Computed values

[PBE] In3Ga2As5 [Cm], (010) surface, 8.5 Å film: average nearest-neighbour interatomic distance = 2.552 Å, vertical distance between the film's topmost and bottommost nuclei = 7.134 Å, closest atom–atom distance = 2.460 Å